{"formula": "PdTaNbS6", "sg": "Cm, no. 8", "case": "neutral hydrogen interstitial defect, 27-atom cell, from the pure elements", "xc": "PBE+D3(BJ)", "defect formation energy [eV]": 0.03}
{"formula": "Mg2SnPBr3", "sg": "P4/mmm, no. 123", "xc": "PBEsol", "volume [Å³/atom]": 25.1}
{"formula": "CaPbF4", "sg": "P21/m", "case": "(010) surface, 5.6 Å film", "xc": "PBEsol+D3", "electron affinity [eV]": 1.54}
{"formula": "InAlSbBi", "sg": "R3m", "case": "(11-20) surface, 9.2 Å film", "xc": "PBE+rVV10L", "electron affinity [eV]": 3.89}
{"formula": "Zn5C2Te", "sg": "P31m, no. 157", "case": "neutral zinc vacancy defect (site 2 of 2), under -2% of biaxial strain in the (0001) plane (on the ordered crystal's own axes), 24-atom cell, from the pure elements", "xc": "PBE", "defect formation energy [eV]": 1.79}
{"formula": "SbNbS4", "sg": "P-6m2, no. 187", "case": "tungsten atom occupying a niobium lattice site, 25% W", "xc": "vdW-DF", "remark": "doubtful", "density of states within about 0.4 eV of the Fermi level [states/eV per atom]": 0.486}
{"formula": "TaWS4", "sg": "P-6m2, no. 187", "case": "antimony atom occupying a sulfur lattice site (next to 3 W), 1 in 16", "xc": "optB88-vdW", "remark": "doubtful", "density of states within about 0.4 eV of the Fermi level [states/eV per atom]": 0.478}
{"formula": "GaBNSb", "sg": "R3m, no. 160", "case": "neutral boron antisite on the gallium site, 28-atom cell, from the pure elements", "xc": "rev-vdW-DF2", "defect formation energy [eV]": 2.08}
{"formula": "CoFe", "sg": "Cmmm, no. 65", "case": "(010) face, 4.0 Å film", "xc": "PBE", "density of states within about 0.2 eV of the Fermi level [states/eV per atom]": 0.850, "spin polarisation near the Fermi level [%]": -58.03, "largest spin moment on one atom [μB]": 2.840}
{"formula": "W2MoSi6", "sg": "C2/m, no. 12", "xc": "r2SCAN", "volume [Å³/atom]": 13.4}
{"formula": "Ge5Si", "sg": "Imm2, no. 44", "case": "(100) face, 4.0 Å film, hydrogen-capped", "xc": "PBE", "electron affinity [eV]": 2.96}
{"formula": "LuCuAuIn", "sg": "F-43m, no. 216", "xc": "PBEsol", "bulk modulus [GPa]": 109}
{"formula": "Ga4TeSe2S", "sg": "P3m1", "case": "Sn substituting for Ga (site 3 of 4), 1 in 16", "xc": "LDA", "theoretical gap between filled and empty levels [eV]": 0.000}
{"formula": "In2AlSb3", "sg": "I-4m2, no. 119", "case": "cobalt atom occupying an aluminum lattice site, 1 in 5", "xc": "PBE", "remark": "doubtful", "substitution energy [eV]": 1.60}
{"formula": "Mg2ZnO3", "sg": "C2/m", "case": "(100) surface, 19.2 Å film", "xc": "PBE", "electron affinity [eV]": 2.69}
{"formula": "Sn2Ge2AsS2Cl", "sg": "Pm, no. 6", "xc": "rev-vdW-DF2", "theoretical band gap [eV]": 0.35}
{"formula": "TiAl4", "sg": "Immm, no. 71", "case": "(001) face, 7.0 Å film", "xc": "LDA", "theoretical band gap [eV]": 0.00}
{"formula": "SnMgTiTe4", "sg": "R3m, no. 160", "case": "sheet, 1 layer", "xc": "rVV10", "remark": "doubtful", "work function [eV]": 5.00}
{"formula": "In2GeSiO7", "sg": "Cm, no. 8", "case": "fluorine atom occupying an oxygen lattice site (site 3 of 5), 1 in 21", "xc": "PBEsol", "lattice constant a [Å]": 6.649, "lattice constant b [Å]": 8.863, "lattice constant c [Å]": 4.897, "mean distance from the doped site to its 2 nearest neighbours [Å]": 1.993, "change in volume per atom [%]": 2.730}
{"formula": "AgFeAs", "sg": "P4/nmm, no. 129", "case": "(001) face, 12.0 Å film", "xc": "PBE", "remark": "doubtful", "density of states within about 0.2 eV of the Fermi level [states/eV per atom]": 0.490}
{"formula": "GeSi9", "sg": "Cm, no. 8", "case": "neutral germanium antisite on the silicon site (site 2 of 9), 30-atom cell, Ge-rich", "xc": "PBEsol", "defect formation energy [eV]": 0.03}
{"formula": "Ga2AlInO6", "sg": "R3, no. 146", "xc": "SevenNet-l3i5 (machine-learned potential)", "volume [Å³/atom]": 10.4}
{"formula": "thortveitite-type Sc2Si2O7", "case": "titanium atom occupying a scandium lattice site, 1 in 6", "xc": "PBEsol", "net spin moment of the cell [μB]": 0.999, "largest spin moment on one atom [μB]": 0.825}
{"formula": "Nb3WSe4S4", "sg": "P1, no. 1", "xc": "PBE+D3(BJ)", "density [g/cm³]": 6.351, "mean distance to the nearest neighbour [Å]": 2.470, "lattice constant a [Å]": 6.644, "lattice constant b [Å]": 6.646, "lattice constant c [Å]": 12.69, "mean distance from W to its 6 nearest neighbours [Å]": 2.484}